Simulation summary

Q: What does HISS give for an O vacancy near the interface of SiO2 on the ±c polar faces of 4H-SiC (5.0 Å into a-SiO2 from interface 1, SiO2/4H-SiC(0001) (Si face), 2 Si neighbors) (remark: one site in one model; the same calculation in HSE06 missed its lab check)?
A: The Et − Ev (+2/0), 4H-SiC is 0.39 eV.